Computed values

Crystal  Case  Method  Remark  Result
a-SiO2 with OH coverage of 4.1 nm⁻²  N atom (in a molecule with no bond to the surface; bonded to 2 C and Ta; accepting an H bond from O) of intact adsorbed Ta(NMe2)5, coverage = 0.69/nm2  PBEsol ΔSCF on r2SCAN+rVV10 geometries  its lab check passed, but had no case like this; one small patch, and a learned potential made the glass; the surface is metastable, as it has a lower form; at best metastable, as a reacted form is lower  N 1s binding energy (referenced to the vacuum level of the adsorbate-free surface, calibrated to one measured line) 403.80 eV
a-Al2O3 with OH coverage of 7.2 nm⁻²  N atom (bonded to 2 C and Al, and to Al of the surface) of intact adsorbed Al(NMe2)3, coverage = 0.90/nm2  r2SCAN ΔSCF on r2SCAN+rVV10 geometries  its lab check passed, but had no case like this; one small patch, and a learned potential made the glass; the surface is metastable, as it has a lower form; at best metastable, as a reacted form is lower; a bond of the surface opens  N 1s binding energy (referenced to the vacuum level of the adsorbate-free surface, calibrated to one measured line) 403.85 eV
Ir(111), with a quarter layer of O in fcc hollows (2×2)  N atom (bonded to 2 C and Zr; one of 2 alike) of intact adsorbed Zr(NMe2)4, coverage 0.98 per nm²  PBEsol ΔSCF on r2SCAN+rVV10 geometries  its lab check passed, but had no case like this  BE(N 1s) relative to the Fermi edge with single-line experimental calibration 397.55 eV
bare Mo(110)  N atom (bonded to 2 C and Ti, and to Mo of the surface; one of 3 alike) of intact adsorbed Ti(NMe2)4, coverage 0.89 per nm²  RPBE ΔSCF on r2SCAN+rVV10 geometries  its lab check passed, but had no case like this  BE(N 1s) relative to the Fermi edge with single-line experimental calibration 398.64 eV
β-Si3N4(0001) surface with 6.0 NH2 and 6.0 NH groups per nm²  surface N atom (bonded to 2 Si, and to Zn of the adsorbate; 1.4 Å below the adsorbate-free surface's top heavy atom) beside the adsorbed product of the step N-H* + ZnEt2 → N-ZnEt* + C2H6, coverage = 0.67/nm2  HSE06 ΔSCF on r2SCAN+rVV10 geometries  its lab check passed, but had no case like this; the product may have lower forms  N 1s binding energy (referenced to the vacuum level of the adsorbate-free surface, calibrated to one measured line) 399.76 eV; N 1s binding energy shift relative to the substrate peak -0.67 eV
Ru(0001) (clean surface)  N atom (bonded to 2 H and C, and to Ru of the surface) of intact adsorbed MeNH2, coverage = 0.99/nm2  r2SCAN ΔSCF on r2SCAN+rVV10 geometries  its lab check passed, but had no case like this  BE(N 1s) relative to the Fermi edge with single-line experimental calibration 399.83 eV
bare a-InGaZnO4  N atom (bonded to 2 C and Zr, and to Zn of the surface) of intact adsorbed ZrCp(NMe2)3, coverage = 0.86/nm2  r2SCAN ΔSCF on r2SCAN+rVV10 geometries  its lab check passed, but had no case like this; one small patch, and a learned potential made the glass; at best metastable, as a reacted form is lower  N 1s binding energy (referenced to the vacuum level of the adsorbate-free surface, calibrated to one measured line) 404.22 eV
Si(100)-(2×1), with one OH and one H on each dimer, and every OH on the same side of the row  N atom (in C5H9N2, which has no bond to the surface; bonded to 3 C; one of 2 alike) of reacted 1,3-dimethylimidazol-2-ylidene (turned into C5H9N2 (with H from the slab, with no bond to the surface)), coverage 0.85 per nm²  HSE06 ΔSCF on r2SCAN+rVV10 geometries  other products may be lower; less sure, as electrons probably drifted into a level that the hole pulls down  N 1s binding energy (referenced to the vacuum level of the adsorbate-free surface, calibrated to one measured line) 406.89 eV